Simulation summary

When hexagonal PbC₁₁ in P6̄m2 is calculated with GFN1-xTB (tight binding), the lowest q = 0 optical phonon frequency ν_opt (minus sign if imaginary) is -1084 cm^-1.
We ran r2SCAN on hexagonal Cd₂SSe in P6̄m2 (biaxial ε∥ = -1.2%, (0001) plane) and found that its lowest q = 0 optical phonon frequency ν_opt (minus sign if imaginary) is 61.42 cm^-1.
We ran PET-OMAD-S (machine-learned potential) on orthorhombic Ag₆SiSb in Pmm2 and found that its lowest q = 0 optical phonon frequency ν_opt (minus sign if imaginary) is 42.57 cm^-1.
We ran vdW-DF-cx on wurtzite InN and found that its lowest q = 0 optical phonon frequency ν_opt (minus sign if imaginary) is 81.15 cm^-1.
We ran PBEsol on tetrataenite (NiFe) (+1.8% shear deformation between [110] and [001]) and found that its lowest q = 0 optical phonon frequency ν_opt (minus sign if imaginary) is 210.7 cm^-1.
When tetragonal TaP in I4₁md (uniaxial [100] strain of -4.5%, laterally clamped) is calculated with PBEsol, the lowest q = 0 optical phonon frequency ν_opt (minus sign if imaginary) is 149.2 cm^-1.
We ran r2SCAN on trigonal YLaAl₂O₆ in P3̄m1 and found that its lowest q = 0 optical phonon frequency ν_opt (minus sign if imaginary) is 104.7 cm^-1.
When rutile-type ZrO₂ (biaxial ε∥ = +1.2%, (001) plane) is calculated with PBEsol, the lowest q = 0 optical phonon frequency ν_opt (minus sign if imaginary) is 121.4 cm^-1.
When tetragonal HfGeO₄ in P4̄m2 is calculated with MACE-MPA-0 (machine-learned potential), the lowest q = 0 optical phonon frequency ν_opt (minus sign if imaginary) is 37.38 cm^-1.
We ran PET-OMat-S (machine-learned potential) on cubic MgMnBi in F4̄3m and found that its lowest q = 0 optical phonon frequency ν_opt (minus sign if imaginary) is 139.8 cm^-1.
When CuPt-type InGaP₂ (biaxial ε∥ = -3.6%, (101̄0) plane) is calculated with PBE, the lowest q = 0 optical phonon frequency ν_opt (minus sign if imaginary) is 55.13 cm^-1.
We ran MACE-MPA-0 (machine-learned potential) on rhombohedral Ge₅Si₉ in R3m and found that its lowest q = 0 optical phonon frequency ν_opt (minus sign if imaginary) is 44.03 cm^-1.
We ran MACE-MPA-0+D3(BJ) (machine-learned potential) on trigonal ZrSe₂ in P3̄m1 and found that its lowest q = 0 optical phonon frequency ν_opt (minus sign if imaginary) is 132.1 cm^-1.
We ran PBE on trigonal InGaAlAs₃ in P3m1 and found that its lowest q = 0 optical phonon frequency ν_opt (minus sign if imaginary) is 45.35 cm^-1.
We ran PET-OMAD-S (machine-learned potential) on tetragonal Sc₃Al₂N₅ in I4/mmm and found that its lowest q = 0 optical phonon frequency ν_opt (minus sign if imaginary) is 142.8 cm^-1.
We ran PBE on tetragonal Zn₂SSe in P4̄m2 and found that its lowest q = 0 optical phonon frequency ν_opt (minus sign if imaginary) is 78.25 cm^-1 and its direction-averaged optical dielectric constant is 6.622.
When monoclinic SnSiO₄ in P2 is calculated with r2SCAN, the lowest q = 0 optical phonon frequency ν_opt (minus sign if imaginary) is 64.71 cm^-1, the direction-averaged optical dielectric constant is 2.979 and the mean long-wavelength refractive index is 1.726.
We ran SevenNet-0 (machine-learned potential) on orthorhombic Pd₂NiCd in Pmm2 and found that its lowest q = 0 optical phonon frequency ν_opt (minus sign if imaginary) is 69.67 cm^-1.
When tetragonal AlTiCN in P4/mmm is calculated with PET-OMat-S (machine-learned potential), the lowest q = 0 optical phonon frequency ν_opt (minus sign if imaginary) is 178.3 cm^-1.
When cubic Sn₃Si₅ in P4̄3m is calculated with PBE, the lowest q = 0 optical phonon frequency ν_opt (minus sign if imaginary) is 69.59 cm^-1.
We ran optB88-vdW on trigonal Sn₄SiSe₁₀ in P3̄m1 and found that its lowest q = 0 optical phonon frequency ν_opt (minus sign if imaginary) is 15.74 cm^-1.
We ran PET-OMAD-S (machine-learned potential) on monoclinic ZrTi₃Si₄ in Pm and found that its lowest q = 0 optical phonon frequency ν_opt (minus sign if imaginary) is 160.9 cm^-1.
When half-Heusler ZrCoSb is calculated with PBE, the lowest q = 0 optical phonon frequency ν_opt (minus sign if imaginary) is 199.5 cm^-1.
We ran PBEsol on Pb2SnTiO6 in P4mm and found that its lowest q = 0 optical phonon frequency ν_opt (minus sign if imaginary) is -90.68 cm^-1, its direction-averaged optical dielectric constant is 6.767, its mean long-wavelength refractive index is 2.601 and its optical anisotropy Δn (ne − no) is -0.073.